Computed values

- trigonal ZrNiCuAl in P-3m1, substitutional Hg impurity at the Al site (next to 6 Ni), on 1 of 8 sublattice sites: rMS-RPBEl (remark: doubtful: it includes the strain energy of another functional's geometry) energy of substitution 1.5 eV